When a surface Ru atom (bonded to H and 9 Ru, and to C of the adsorbate; level with the adsorbate-free surface's top heavy atom; one of 3 alike) beside reacted (benzene)(1,3-cyclohexadiene)ruthenium (split into C12H13Ru (on Ru) and H (on Ru)) on clean Ru(0001) surface (coverage 0.99 per nm²) is calculated with r2SCAN ΔSCF on r2SCAN+rVV10 geometries (remark: its lab check passed, but had no case like this; other products may be lower), the Ru 3d5/2 BE (vs. EF, one-point calibration to experiment) is 279.76 eV, the ruthenium 3d5/2 core-electron binding energy shift (ΔCEBE) from the same level in the substrate is -0.24 eV, the Ru 3d5/2 CLS in the initial-state approximation, relative to the substrate peak is -0.21 eV and the relaxation contribution to the Ru 3d5/2 chemical shift with respect to the substrate peak is -0.03 eV.